{"compound": "NaSbTe2", "space_group": "#160", "method": "GGA-PBEsol", "remark": "doubtful", "mean electronic relative permittivity": 16.43, "long-wavelength refractive index (mean over directions)": 4.054}
{"compound": "ordered Zn0.5Cd0.5P2", "space_group": "#7", "method": "GGA-PBEsol", "mean electronic relative permittivity": 10.27, "long-wavelength refractive index (mean over directions)": 3.204}
{"compound": "sodium barium mercury antimonide (NaBaHgSb)", "space_group": "#216", "method": "GGA-PBEsol", "remark": "doubtful", "mean electronic relative permittivity": 21.36, "long-wavelength refractive index (mean over directions)": 4.621}
{"compound": "ordered Ba0.5Sr0.5Cl2", "space_group": "#129", "system": "m/n superlattice, m = 2, n = 2", "method": "GGA-PBEsol", "mean electronic relative permittivity": 3.037, "mean lattice thermal conductivity at 300 K [W/(m K)]": 1.925, "lattice thermal conductivity across the c axis at 300 K [W/(m K)]": 2.036, "lattice thermal conductivity along the c axis at 300 K [W/(m K)]": 1.701, "mean lattice thermal conductivity at 300 K with a single isotope of each element [W/(m K)]": 1.939, "long-wavelength refractive index (mean over directions)": 1.743}
{"compound": "tetragonal yttrium oxyfluoride", "method": "DFT-LDA", "mean electronic relative permittivity": 3.447, "long-wavelength refractive index (mean over directions)": 1.857, "birefringence (extraordinary less ordinary index)": -0.134, "experiment": "refractive index 1.682 (tetragonal, at 589 nm, least principal value)"}
{"compound": "BeZn2CdSeTe3", "space_group": "Pm", "system": "at 4 GPa", "method": "GGA-PBEsol", "remark": "doubtful", "mean electronic relative permittivity": 8.315, "long-wavelength refractive index (mean over directions)": 2.884}
{"compound": "rubidium sodium titanium selenide (Rb2Na2TiSe4)", "space_group": "#21", "method": "r²SCAN+D3(BJ)-ATM", "mean electronic relative permittivity": 3.568, "long-wavelength refractive index (mean over directions)": 1.889}
{"compound": "Sr2Cu2SSeF2", "space_group": "#99", "method": "AM05", "mean electronic relative permittivity": 5.765, "long-wavelength refractive index (mean over directions)": 2.401}
{"compound": "Mg2AlBiO6", "space_group": "R3", "method": "r²SCAN+D3(BJ)-ATM", "mean electronic relative permittivity": 4.013, "long-wavelength refractive index (mean over directions)": 2.003, "birefringence (extraordinary less ordinary index)": -0.148}
{"compound": "lithium yttrium telluride (LiYTe2)", "space_group": "#141", "method": "GGA-PBEsol", "remark": "doubtful", "mean electronic relative permittivity": 9.586, "long-wavelength refractive index (mean over directions)": 3.096}
{"compound": "Rb4Au4SeS3", "space_group": "#44", "method": "r2SCAN meta-GGA", "mean electronic relative permittivity": 4.213, "long-wavelength refractive index (mean over directions)": 2.053}
{"compound": "Zr2N2O", "space_group": "I4/mmm", "method": "r²SCAN+D3(BJ)-ATM", "mean electronic relative permittivity": 5.294, "long-wavelength refractive index (mean over directions)": 2.301, "birefringence (extraordinary less ordinary index)": -0.377}
{"compound": "indium gallium aluminum phosphide (In2GaAlP4)", "space_group": "#8", "method": "GGA-PBEsol", "remark": "doubtful", "mean electronic relative permittivity": 10.27, "long-wavelength refractive index (mean over directions)": 3.204}
{"compound": "yttrium indium oxide", "space_group": "#161", "method": "GGA-PBEsol", "mean electronic relative permittivity": 4.545, "long-wavelength refractive index (mean over directions)": 2.132, "birefringence (extraordinary less ordinary index)": -0.053}
{"compound": "PbSi5C6", "space_group": "#25", "method": "GGA-PBEsol", "remark": "doubtful", "mean electronic relative permittivity": 8.344, "long-wavelength refractive index (mean over directions)": 2.889}
{"compound": "cesium lithium iridium bromide (Cs2LiIrBr6)", "space_group": "#164", "method": "DFT-LDA", "mean electronic relative permittivity": 3.670, "long-wavelength refractive index (mean over directions)": 1.916, "birefringence (extraordinary less ordinary index)": 0.004}